DFT results

## TbCoNiSi6 (Cmcm), element: Ni
r²SCAN results
mean screening shift of Ni 2p3/2: 0.17 eV

## PtTl<sub>2</sub> (I4/mcm, no. 140)
r²SCAN results
formation energy: -0.12 eV/atom

## LiGaH<sub>4</sub> (lithium gallium hydride) (P-43m, no. 215)
r2SCAN+rVV10 results
density: 2.05 g/cm³
cohesive energy: 2.43 eV/atom

## Cs2CeBr6 (Fm-3m)
r2SCAN+rVV10 results
density: 4.43 g/cm³
energy above competing phases: -59 meV/atom
cohesive energy: 3.64 eV/atom

## KSrIrH6 (F-43m)
G0W0 with spin-orbit coupling results
theoretical band gap: 5.03 eV

## Ba<sub>3</sub>GaS<sub>4</sub>Br (I4/mcm, no. 140)
r2SCAN+rVV10 results
density: 4.66 g/cm³
energy above competing phases: 26 meV/atom
cohesive energy: 4.71 eV/atom

## suolunite (Ca2Si2O5(OH)2·H2O) (Fdd2)
r²SCAN results
formation energy: -2.44 eV/atom

## MgAl<sub>2</sub>Se<sub>2</sub>S<sub>2</sub> (R-3m, no. 166)
r²SCAN results
electronic permittivity by r2SCAN: 4.86

## MgMnBr5 (P1)
r2SCAN+rVV10 results
electron effective mass: 2.94 m_e

## GaAl<sub>2</sub>Ge<sub>3</sub> (P2/m, no. 10)
PBEsol, harmonic results
lowest optical phonon at Γ (negative if imaginary) by PBEsol: -28 cm⁻¹
highest phonon at Γ without the LO shift by PBEsol: 223 cm⁻¹
lowest phonon among the waves that double the cell (negative if imaginary) by PBEsol: -49 cm⁻¹
most imaginary phonon (negative, or 0 if there is none) by PBEsol: -49 cm⁻¹
top of the phonon spectrum by PBEsol: 238 cm⁻¹

## HgAl<sub>2</sub>S<sub>4</sub> (I-4, no. 82)
r2SCAN+rVV10 results
density: 4.07 g/cm³
energy above competing phases: -17 meV/atom
cohesive energy: 3.92 eV/atom
measured: density = 4.11 g/cm³ (tetragonal, chalcopyrite type, X-ray density)

## K<sub>2</sub>BaBr<sub>4</sub> (I-42d, no. 122)
HSE06 results
theoretical band gap: 5.69 eV

## Zr<sub>2</sub>ZnAl<sub>3</sub> (R-3m, no. 166)
r²SCAN results
formation energy: -0.58 eV/atom

## PtAlO<sub>2</sub> (P6<sub>3</sub>/mmc, no. 194)
r²SCAN results
magnetic moment: 0.00 μB/atom

## YSiB (P-6m2)
r2SCAN, quasi-harmonic to first order results
mean linear thermal expansion at 300 K by r2SCAN: 8.3 10⁻⁶/K
mean linear thermal expansion from 300 to 1000 K by r2SCAN: 9.7 10⁻⁶/K
mean Grüneisen parameter at 300 K by r2SCAN: 1.48

## KBeBO<sub>3</sub> (Cc, no. 9)
r2SCAN+rVV10 results
remark: without LO-TO splitting
highest zone-center phonon: 1415 cm-1